SevenNet-l3i5 (machine-learned potential) run on Cu₄Zr₆TiSc (No. 107), (001) in-plane biaxial strain of -2.4% finished: energy relative to the unstrained cell = 5.383 meV/atom, mean in-plane stress, positive in tension = -1.931 GPa
LDA run on In3Al2GaSb6 (P31m), -0.75% biaxial strain in the (0001) plane finished: energy relative to the unstrained cell = 1.199 meV/atom, mean in-plane stress, positive in tension = -0.846 GPa
LDA run on rock-salt strontia (No. 225), +1% axial strain along [110] at fixed cross-section finished: energy relative to the unstrained cell = 0.813 meV/atom, uniaxial stress, positive in tension = 1.807 GPa
GGA-PBEsol run on zinc-blende SiGe (No. 216), sheared by +3% between the [001] and [110] axes finished: energy relative to the unstrained cell = 4.161 meV/atom, shear stress = 2.094 GPa
LDA run on Hf₂CN₄ (No. 164), uniaxial [0001] strain of +1% finished: energy relative to the unstrained cell = 0.989 meV/atom, uniaxial stress, positive in tension = 2.846 GPa
r²SCAN run on Bi₂ScSbS₆ (No. 1), +2.4% axial strain along [001] at fixed cross-section finished: energy relative to the unstrained cell = 2.716 meV/atom, uniaxial stress, positive in tension = 1.310 GPa
r²SCAN run on Al8P5Sb3 (Pm), +0.75% biaxial strain in the (010) plane finished: energy relative to the unstrained cell = 1.276 meV/atom, mean in-plane stress, positive in tension = 1.153 GPa
r²SCAN run on GaIn₃P₃As (No. 6), (001) in-plane biaxial strain of -1.5% finished: energy relative to the unstrained cell = 4.914 meV/atom, mean in-plane stress, positive in tension = -2.128 GPa
r²SCAN run on ReK₂RbO₄ (No. 82), under biaxial strain of +1.6% in the (001) plane, other dimensions fixed finished: energy relative to the unstrained cell = 3.241 meV/atom, mean in-plane stress, positive in tension = 1.587 GPa
r²SCAN run on tetragonal KN3 (I4/mcm), -2% uniaxial strain along [100] finished: energy relative to the unstrained cell = 0.866 meV/atom, uniaxial stress, positive in tension = -0.850 GPa
HSEsol run on cobalt monoboride (No. 62), (010) in-plane biaxial strain of +1.5% finished: energy relative to the unstrained cell = 5.920 meV/atom, mean in-plane stress, positive in tension = 8.514 GPa
GGA-PBEsol run on AlGa₃N₃P (No. 160), under biaxial strain of +2% in the (0001) plane, other dimensions fixed finished: energy relative to the unstrained cell = 11.58 meV/atom, mean in-plane stress, positive in tension = 6.874 GPa
PET-OMat-S (machine-learned potential) run on Ta2O5 (Cmmm), +1.8% shear strain between [100] and [010] finished: energy relative to the unstrained cell = 0.251 meV/atom, shear stress = 0.281 GPa
r²SCAN run on tantalum phosphide (No. 109), -3.6% axial strain along [001] at fixed cross-section finished: energy relative to the unstrained cell = 20.60 meV/atom, uniaxial stress, positive in tension = -12.03 GPa
PET-OMAD-S (machine-learned potential) run on Al₃V₂ (No. 12), +2% axial strain along [001] at fixed cross-section finished: energy relative to the unstrained cell = 4.161 meV/atom, uniaxial stress, positive in tension = 4.587 GPa
LDA run on Si₂GeSn (No. 42), uniaxial [001] strain of +1% finished: energy relative to the unstrained cell = 0.690 meV/atom, uniaxial stress, positive in tension = 0.894 GPa
PET-OMat-S+D3(BJ) (machine-learned potential) run on Nb₂SrBa₃O₉ (No. 164), under biaxial strain of +2.4% in the (0001) plane, other dimensions fixed finished: energy relative to the unstrained cell = 13.69 meV/atom, mean in-plane stress, positive in tension = 5.382 GPa
r²SCAN run on high-temperature Ru₂Ge₃, (001) in-plane biaxial strain of +1.5% finished: energy relative to the unstrained cell = 7.105 meV/atom, mean in-plane stress, positive in tension = 4.875 GPa
CHGNet 0.3.0 (machine-learned potential) run on GaIn3As4 (P-3m1), +4.5% shear strain between [1-100] and [0001] finished: energy relative to the unstrained cell = -5.800 meV/atom, shear stress = -0.415 GPa
LDA run on ZnHgMgSe₃ (No. 156), under biaxial strain of -3% in the (112̄0) plane, other dimensions fixed finished: energy relative to the unstrained cell = 19.11 meV/atom, mean in-plane stress, positive in tension = -4.253 GPa
PET-OMat-S+D3(BJ) (machine-learned potential) run on NaKInGaF6 (F-43m), +4.5% shear strain between [001] and [110] finished: energy relative to the unstrained cell = 1.554 meV/atom, shear stress = 0.764 GPa
vdW-DF3-opt1 run on AlZnBO₄ (No. 82), (001) in-plane biaxial strain of -1.6% finished: energy relative to the unstrained cell = 3.116 meV/atom, mean in-plane stress, positive in tension = -2.854 GPa
GGA-PBEsol run on LaCaNaBr₆ (No. 143), under biaxial strain of -2.25% in the (112̄0) plane, other dimensions fixed finished: energy relative to the unstrained cell = 7.363 meV/atom, mean in-plane stress, positive in tension = -2.046 GPa
LDA run on tin(IV) sulfide (No. 227), uniaxial [001] strain of -2.4% finished: energy relative to the unstrained cell = 2.168 meV/atom, uniaxial stress, positive in tension = -1.265 GPa